Task: estimate the DD-RSH-CAM result for B_i in Al3N4Y (space group Cm, no. 8) (an ordered alloy) (remark: the guest may have taken a host atom's site).
Answer: d_min(B–N), q = +3 1.59 Å

Q: What does DFT-HSE06 give for interstitial B in β-Si3N4 (space group P63/m)?
A: The d_min(B–N), q = +3 is 1.44 Å, the d_min(B–N), q = +2 is 1.51 Å and the d_min(B–N), q = -3 is 1.64 Å.